Computed values

At the r2SCAN+U level, Fr3Ni2O4 (P21/m) shows a computed VBM–CBM gap of 1.0 eV.

At the r2SCAN+rVV10 level, C$_{14}$H$_{16}$N$_2$NiO$_6$ (No. 14) shows a number of 2p electrons per nitrogen atom in filled states of 3.6, a normalized first moment of the occupied N 2p projected density of states about the VBM of -5.34 eV, a number of 1s electrons per hydrogen atom in filled states of 0.6, a normalized first moment of the occupied H 1s projected density of states about the VBM of -6.65 eV, a number of 3d electrons per nickel atom in filled states of 8.3 and a normalized first moment of the occupied Ni 3d projected density of states about the VBM of -1.54 eV.

At the r2SCAN shifted to the HSE06 gap level, townendite (Na$_8$ZrSi$_6$O$_{18}$) shows an absorption threshold for vertical transitions at α = 1 μm⁻¹ of 6.74 eV, a computed absorption onset relative to the band gap of 0.45 eV, an absorption threshold for vertical transitions at α = 10 μm⁻¹ of 6.81 eV, an α at 589 nm (direct transitions only) of 0.00 per μm and an ideal solar cell efficiency for a 0.5 μm thick absorber with direct absorption only of 0.0 %.

According to r2SCAN+U, Na$_2$GaPuBr$_6$ (No. 146) has a volume of 33 A^3/atom.

At the r2SCAN+U level, TlPuCl$_6$ (No. 148) shows a net magnetization of 0.4 μB/atom.

At the DFT (r2SCAN) level, Na$_3$Pa$_2$NbN$_6$ (No. 12) shows a number of 6d electrons per protactinium atom in filled states of 1.9, a normalized first moment of the occupied Pa 6d projected density of states about the VBM of -2.91 eV, a number of 5f electrons per protactinium atom in filled states of 1.6, a normalized first moment of the occupied Pa 5f projected density of states about the VBM of -1.45 eV, a number of 4d electrons per niobium atom in filled states of 3.0 and a normalized first moment of the occupied Nb 4d projected density of states about the VBM of -2.97 eV.

According to r2SCAN+rVV10, Cs$_6$TlSb$_3$ (No. 11) has an E_above_hull of 0.0 meV atom⁻¹, an atomization energy per atom of 2.13 eV atom⁻¹, a crystal density of 4.99 g/cc and a ΔH$_f$ (incl. SOC) of -0.594 eV atom⁻¹.

According to DFT (r2SCAN), Ba$_2$C (No. 123) has a computed VBM–CBM gap of 0.0 eV.

At the DFT (r2SCAN) level, Pt$_7$Ag$_4$ (No. 12) shows a volume of 16 A^3/atom.

At the r2SCAN+U level, BaCo$_2$(P$_2$O$_7$)$_2$ (No. 2) shows an electron effective mass along a direction 28° from [1$\bar{1}$0] of 44 mₑ.

At the DFT (r2SCAN) level, Ru$_4$IrGa$_5$ (No. 123) shows a position of the reflectivity dip of 620 nm and a reflectance R(λ$_{dip}$) of 30 %.

At the r2SCAN shifted to the HSE06 gap level, dravite tourmaline NaMg$_3$Al$_6$Si$_6$O$_{18}$(BO$_3$)$_3$(OH)$_4$ shows an absorption threshold for vertical transitions at α = 1 μm⁻¹ of 7.57 eV, a computed absorption onset relative to the band gap of 0.77 eV, an absorption threshold for vertical transitions at α = 10 μm⁻¹ of 9.15 eV, an α at 589 nm (direct transitions only) of 0.00 per μm and an ideal solar cell efficiency for a 0.5 μm thick absorber with direct absorption only of 0.0 %.